First-principles data

WMoGeSi3 in Amm2, neutral W-on-Mo antisite, 36-atom cell, from the pure elements | PET-OMat-S (machine-learned potential) | defect formation energy 0.50 eV
WIrO4 in P-421m, (100) surface, 9.2 Å film | GGA-PBE | calculated bandgap energy 0.22 eV
Zn5Se2Te3 in R3m, (11-20) surface, 4.3 Å film | GGA-PBE | surface energy γ 0.18 J/m2
TiAs2 (titanium diarsenide) in Pnnm, No. 58, (010) surface, 16.4 Å slab | r²SCAN | DOS near EF (about ±0.2 eV) 0.470 states/eV per atom
TaC (tantalum(IV) carbide), thin (001)-oriented layer, roughly 9 Å in thickness, outermost Ta sites occupied by Nb | GGA-PBEsol | workfunction 3.59 eV
GaAs (gallium monoarsenide) in P3m1, No. 156, Fe incorporated on the Ga sublattice (Fe_Ga), sublattice concentration 1/18 | GGA-PBEsol (remark: doubtful: the moment doesn't fit the electron count, so bands are partly filled on this k-mesh) | total magnetic moment per cell 3.789 Bohr magnetons | maximum site-projected spin moment 2.843 Bohr magnetons
chalcopyrite CGSe, Zn incorporated on the Ga sublattice (Zn_Ga), sublattice concentration 1/8 | GGA-PBE (remark: doubtful: it includes the strain energy of another functional's geometry) | energy of substitution 0.47 eV
LaScTe3 in P3m1, No. 156, two-dimensional (2D) nanosheet, thickness 1 layer | HSE | calculated smallest direct gap 1.923 eV
HfZrO4 (hafnium zirconate) in P-4m2, No. 115 | TPSS | calculated largest gap near EF 4.430 eV | calculated energy gap between occupied and unoccupied states 4.430 eV
RbAgHfTe3(010) slab in P2_1/m, No. 11, 4.2 Å slab | PW91 | CBM depth below vacuum 3.63 eV
CaMgSi (calcium magnesium silicide) in Pnma, No. 62, (010) surface, 6.6 Å slab | GGA-PBE (remark: doubtful: it includes the strain energy of another functional's geometry) | surface energy γ 1.09 J/m2
CaCl2 (calcium dichloride) in Fm-3m, No. 225, (111) surface, 11.5 Å slab | PW91 | calculated smallest direct gap 5.113 eV [experiment: bulk CaCl2 (Pnnm): band gap 10.5 eV (single crystal, XPS and quantum yield)]
LiFeP in P4/nmm, No. 129, Sb incorporated on the P sublattice (Sb_P), sublattice concentration 1/8 | rev-vdW-DF2 (remark: doubtful) | DOS near EF (about ±0.4 eV) 0.513 states/eV per atom
Cd2Zn2SeS3 in Fmm2, No. 42 | PET-OMat-S (machine-learned potential) | E_f -0.70 eV per atom
Mg3ZnSe4(11-20) slab in R-3m, No. 166, 5.7 Å slab | GGA-PBEsol | ⟨dNN⟩ 2.595 angstrom | distance between the top and bottom atomic planes of the slab 3.945 angstrom | minimum distance between any two atoms 2.525 angstrom
ZrTiCSe in R3m, neutral Zr interstitial, 28-atom cell | PBE+D2 | DOS near EF (about ±0.4 eV) 0.445 states/eV per atom